Computed values

compound	case	theory	closest nonbonded contact between adsorbate F and surface Hf [angstrom]
hexafluorobutadiene adsorbed on chlorinated monoclinic HfO2(-111), with 2.3 terminal Cl and 6.9 bridging Cl per nm²	molecular adsorbate, areal density 0.76 nm⁻²	r2SCAN+rVV10	3.71